{"compound": "AlN(10-10), with one NH2 on each top Al and one H on each top N, after replacing 1.1 NH2 per nm² by Cl", "system": "0.93 nm² cell", "method": "r2SCAN+rVV10", "remark": "from a provisional projection", "mean ICOHP in the starting surface of the aluminum–nitrogen back bonds that remain intact, surface Al subsequently bonded to 1 added Cl [eV]": -5.41, "average Al-N back-bond ICOHP after surface modification (unbroken bonds, surface Al with 1 added Cl) [eV]": -5.57}
{"compound": "β-Si3N4(0001) precovered with 6.0 F nm⁻² and 6.0 NH nm⁻², with a further 2.7 HF nm⁻² adsorbed", "system": "1.50 nm² cell", "method": "r2SCAN+rVV10", "remark": "a rebuilt layer, which a real surface needn't reach; from a provisional projection", "mean Si–N back-bond ICOHP on the unmodified surface (bonds that stay intact, surface Si later lifted and bonded to 3 added F) [eV]": -8.20, "mean post-modification ICOHP of the unbroken back bonds to nitrogen for a lifted surface silicon atom bonded to 3 of the added fluorine atoms [eV]": -7.18}
{"compound": "clean (100) surface of cubic TaN after uptake of 7.8 F atoms/nm²", "system": "0.77 nm² cell", "method": "r2SCAN+rVV10", "remark": "from a provisional projection; r2SCAN+rVV10's magnetism here may be an artefact; the starting surface has a lower form", "mean ICOHP in the starting surface of the tantalum–nitrogen back bonds that remain intact, surface Ta subsequently bonded to 1 added F [eV]": -4.08, "average Ta-N back-bond ICOHP after surface modification (unbroken bonds, surface Ta with 1 added F) [eV]": -3.80}
{"compound": "initially bare TiN(100), after replacing 2.8 N per nm² by 3 Cl each", "system": "0.71 nm² cell", "method": "r2SCAN+rVV10", "remark": "a rebuilt layer, which a real surface needn't reach; from a provisional projection", "mean ICOHP in the starting surface of the titanium–nitrogen back bonds that remain intact, surface Ti subsequently bonded to 1 added Cl [eV]": -3.46, "average Ti-N back-bond ICOHP after surface modification (unbroken bonds, surface Ti with 1 added Cl) [eV]": -3.52}
{"compound": "initially clean GaN(10-10) with 3.0 adsorbed HF molecules per nm²", "system": "0.99 nm² cell", "method": "r2SCAN+rVV10", "remark": "from a provisional projection", "mean ICOHP in the starting surface of the gallium–nitrogen back bonds that remain intact, surface Ga subsequently bonded to 1 added F [eV]": -6.69, "average Ga-N back-bond ICOHP after surface modification (unbroken bonds, surface Ga with 1 added F) [eV]": -5.57}